Computed values

| compound | case | theory | remark | result |
|---|---|---|---|---|
| reaction MoCp(CO)2(NO)* → Mo(cyclo[CCHCHCHCH])(CO)2(NO)* + H* on Mo(110) | - | harmonic transition-state theory on optB88-vdW//rev-vdW-DF2 | the same calculation in rev-vdW-DF2 missed its lab check on barriers; a ligand is bound by another atom than usual; it probably has a faster way to split | common logarithm of the rate constant of the back reaction in s⁻¹ per site, at 300 °C and unit coverages -6.6 |
| the reaction Rh(C2H4)2(Cp)* + H* → Rh(C2H4)2* + CpH* on Rh(211) | - | harmonic transition-state theory on rev-vdW-DF2 | this method missed its lab check on barriers; a pose with a barely broken bond is lower; only an estimate, as no saddle converged | common logarithm of the rate constant of the back reaction in s⁻¹ per site, at 300 °C and unit coverages -4.7 |
| the reaction H2* → 2 H* on Ru(0001) precovered with 11.8 O per nm² | 1.02 nm² cell | harmonic transition-state theory on optB88-vdW//rev-vdW-DF2 | the same calculation in rev-vdW-DF2 missed its lab check on clean surfaces' barriers | common logarithm of the rate constant of the back reaction in s⁻¹ per site, at 300 °C and unit coverages 9.7; log10(s_r) at 300 °C, with s_r the reactive sticking coefficient without blocking by the layer -4.4 |
| reaction HCl* → Cl* + H* on Si-terminated C54-TiSi2(111) precovered with 7.3 Cl per nm² | lateral cell area: 1.36 nm² | harmonic transition-state theory on rev-vdW-DF2 | this method missed its lab check on clean surfaces' barriers; the surface itself rearranges; an adsorbed state may be short-lived; the layer has a lower arrangement that the search missed; counts from the reactant's rearranged layer; the top may be too high, as its layer is in a higher form than the reactant's; may include a further rebuilding of the surface | common logarithm of the rate constant of the back reaction in s⁻¹ per site, at 300 °C and unit coverages 2.0 |
| the reaction (CH3)2NNH2* → N(CH3)2* + NH2* on Cu(111) | - | harmonic transition-state theory on RPBE//rev-vdW-DF2 | - | common logarithm of the rate constant of the back reaction in s⁻¹ per site, at 300 °C and unit coverages 3.1; reactive sticking coefficient at 300 °C (log10) -12.5 |
| the reaction cyclo[CH2CH2CH2CHCH]* → cyclo[CH2CH2CHCHCH]* + H* on Al-terminated Al3Ti(110) | - | harmonic transition-state theory on RPBE//rev-vdW-DF2 | a lower minimum than the products' lies just after the saddle | common logarithm of the rate constant of the back reaction in s⁻¹ per site, at 300 °C and unit coverages 6.2 |
| dissociation of adsorbed H2O into adsorbed OH and H on the Co/Si-terminated CoSi(100) surface | - | harmonic transition-state theory on r2SCAN+rVV10//rev-vdW-DF2 | the same calculation in rev-vdW-DF2 missed its lab check on barriers; the energy of spin polarization is rev-vdW-DF2's; the slab's lower magnetic state isn't used | common logarithm of the rate constant of the back reaction in s⁻¹ per site, at 300 °C and unit coverages 1.4 |
| dissociation of adsorbed SiBr2I2 into SiBrI2* and Br* on Si-terminated t-WSi2(112) (tetragonal) | - | harmonic transition-state theory on RPBE//rev-vdW-DF2 | - | common logarithm of the rate constant of the back reaction in s⁻¹ per site, at 300 °C and unit coverages 2.5; reactive sticking coefficient at 300 °C (log10) -5.7 |